Simulation summary

We ran DFT-PBEsol on Pt_Pd in Y-Rh-Pd compound Y2RhPd in P4/mmm, #123 (1 in 8) and found that its energy of substitution is -0.64 eV.